Calculated properties

[PBEsol on r2SCAN+rVV10 geometries] m-HfO2 (-111) slab in vacuum (P21/c, 6 cation layers), 2 H2O adsorbed on each face and 2 La for Hf with 1 V_O, all per 44 Å² cell, dopants in the subsurface (second) cation layer (remark: not checked against measurements): La dissolution energy from hexagonal-phase La2O3, with monoclinic HfO2 as by-product = 0.751 eV per La
[PBEsol on r2SCAN+rVV10 geometries] vacuum-separated ZrO2 (001) slab containing 6 cation planes and constructed from the antipolar orthorhombic structure (space group Pbca), bare slab with 2 La replacing Zr in the second cation layer and 1 oxygen vacancy per 53 Å² in-plane cell, indices in the 10.1 × 5.3 × 5.1 Å basis (remark: not checked against measurements): La dissolution energy from hexagonal-phase La2O3, with monoclinic ZrO2 as by-product = -0.403 eV per La, Δ(E_vac,near − E_vac,far) on doping (faces near to and far from the dopants) = 1.18 eV